Q: What does r2SCAN+rVV10+SOC give for the (010) surface of HgZn₄S₃Te₂ (Cm) (d_slab = 8.1 Å) (remark: doubtful: it includes the strain energy of another functional's geometry)?
A: The surface formation energy is 0.42 J m⁻².

Q: What does TM give for the (110) surface of Y₂Pd₂Cu₃ (C2/m) (d_slab = 7.7 Å) (remark: doubtful: it includes the strain energy of another functional's geometry)?
A: The surface formation energy is 1.81 J m⁻².

Q: What does DFT-HSE06 give for the (010) surface of Ta₂NbW₃ (Cmmm) (d_slab = 13.6 Å) (remark: doubtful: it includes the strain energy of another functional's geometry)?
A: The surface formation energy is 3.11 J m⁻².

Task: estimate the DFT-HSE06 result for the (101̄0) surface of Ni₃In (P6₃/mmc) (d_slab = 4.6 Å) (remark: doubtful: it includes the strain energy of another functional's geometry).
Answer: surface formation energy 1.09 J m⁻²

Q: What does DFT-HSE06 give for the (010) surface of V2CuGa (P21/m) (9.4 Å film) (remark: doubtful: it includes the strain energy of another functional's geometry)?
A: The surface formation energy is 2.07 J m⁻².

Task: estimate the MS1 result for the (110) surface of Ba4SiCl4 (C2/m) (13.2 Å film) (remark: doubtful: it includes the strain energy of another functional's geometry).
Answer: surface formation energy 0.43 J m⁻²

Q: What does DFT-PBEsol give for the (110) surface of V₄Pt₅Au (P4/mmm) (d_slab = 7.6 Å)?
A: The surface formation energy is 2.71 J m⁻².

Q: What does DFT (LDA) give for the (101̄0) surface of AcOH (R3̄m) (d_slab = 6.0 Å) (remark: doubtful: it includes the strain energy of another functional's geometry)?
A: The surface formation energy is 1.22 J m⁻².

Task: estimate the DFT-r2SCAN result for the (112̄0) surface of Mg₆Pd₂Cu (P3̄m1) (d_slab = 4.6 Å).
Answer: surface formation energy 0.84 J m⁻²

Task: estimate the r2SCAN+rVV10 result for the (112̄0) surface of CoOsF₆ (R3̄) (d_slab = 7.8 Å) (remark: doubtful: the reference from which the result counts may be unsound).
Answer: surface formation energy 0.97 J m⁻²

Task: estimate the BEEF-vdW result for the (101̄0) surface of NiAuIn₂ (P3̄m1) (d_slab = 14.4 Å) (remark: doubtful: it includes the strain energy of another functional's geometry).
Answer: surface formation energy 0.72 J m⁻²

Q: What does WC give for the (101) surface of BeCu2I4 (I-42m) (15.8 Å film) (remark: doubtful: it includes the strain energy of another functional's geometry)?
A: The surface formation energy is 0.11 J m⁻².

Q: What does DFT-r2SCAN give for the (112̄0) surface of Y₂InP (R3̄m) (d_slab = 5.8 Å)?
A: The surface formation energy is 1.23 J m⁻².

Task: estimate the DFT-r2SCAN result for the (100) surface of Sr₂NiO₃Cl (P4/nmm) (d_slab = 9.5 Å).
Answer: surface formation energy 0.93 J m⁻²

Task: estimate the DFT-r2SCAN result for the (100) surface of YbCuSb₂ (P4/nmm) (d_slab = 12.9 Å) (remark: doubtful).
Answer: surface formation energy 0.77 J m⁻²

Q: What does DFT-HSE06 give for the (112̄0) surface of Ba₂AuP (R3m) (d_slab = 4.6 Å)?
A: The surface formation energy is 0.47 J m⁻².

Task: estimate the DFT-PBEsol result for the (110) surface of Sr₃YZn₄ (P4/mmm) (d_slab = 10.6 Å).
Answer: surface formation energy 0.71 J m⁻²

Q: What does r2SCAN+rVV10 give for the (010) surface of laurionite-type HPbOI (d_slab = 6.3 Å) (remark: doubtful: it includes the strain energy of another functional's geometry)?
A: The surface formation energy is 0.40 J m⁻².

Q: What does r2SCAN+SOC give for the (010) surface of PtPd₅ (C2/m) (d_slab = 16.5 Å) (remark: doubtful: it includes the strain energy of another functional's geometry)?
A: The surface formation energy is 1.80 J m⁻².

Task: estimate the SevenNet-l3i5 (machine-learned potential) result for the (100) surface of Ag2SbF8 (C2/m) (10.0 Å film).
Answer: surface formation energy 0.14 J m⁻²

Q: What does r2SCAN+rVV10 give for the (110) surface of MgRhNiIn (F4̄3m) (d_slab = 6.6 Å)?
A: The surface formation energy is 1.62 J m⁻².

Task: estimate the PET-MAD-S 1.6 (machine-learned potential) result for the (110) surface of rock-salt InAs (Fm-3m) (8.0 Å film).
Answer: surface formation energy 0.58 J m⁻²
Experimentally, InAs (F-43m) has a surface energy of 0.43 J/m² (single crystal, (110) face, indentation).

Task: estimate the MACE-MPA-0 (machine-learned potential) result for the (110) surface of SrCaAuAg (F4̄3m) (d_slab = 5.2 Å).
Answer: surface formation energy 0.39 J m⁻²

Task: estimate the DFT-HSE06 result for the (010) surface of CuGa2AsSe2 (Cmc21) (10.3 Å film).
Answer: surface formation energy 0.28 J m⁻²

Q: What does HISS give for the (110) surface of BaSr₄Zn (P4/mmm) (d_slab = 8.5 Å) (remark: doubtful: it includes the strain energy of another functional's geometry)?
A: The surface formation energy is 0.33 J m⁻².

Task: estimate the PET-OMat-S (machine-learned potential) result for the (100) surface of GaAl₄P₂As₃ (Imm2) (d_slab = 5.9 Å).
Answer: surface formation energy 0.78 J m⁻²

Q: What does DFT-HSE06 give for the (112̄0) surface of AlB2-type ScZn₂ (d_slab = 4.3 Å) (remark: doubtful: it includes the strain energy of another functional's geometry)?
A: The surface formation energy is 1.40 J m⁻².

Q: What does DFT-HSE06 give for the (100) surface of MgZnSe₂ (Pmn2₁) (d_slab = 8.2 Å)?
A: The surface formation energy is 0.41 J m⁻².

Q: What does DFT (LDA) give for the (110) surface of NbRu₂Al (P4/mmm) (d_slab = 6.5 Å) (remark: doubtful: it includes the strain energy of another functional's geometry)?
A: The surface formation energy is 2.82 J m⁻².

Q: What does DFT-HSE06 give for the (110) surface of Hf5Co4Zn (P4/mmm) (6.7 Å film) (remark: doubtful: it includes the strain energy of another functional's geometry)?
A: The surface formation energy is 2.24 J m⁻².

Q: What does PET-OMat-S (machine-learned potential) give for the (100) surface of UIrSi₃ (I4mm) (d_slab = 6.2 Å)?
A: The surface formation energy is 1.34 J m⁻².

Task: estimate the mBEEF result for the (001) surface of TaPt2 (Pnma) (8.5 Å film) (remark: doubtful: it includes the strain energy of another functional's geometry).
Answer: surface formation energy 2.08 J m⁻²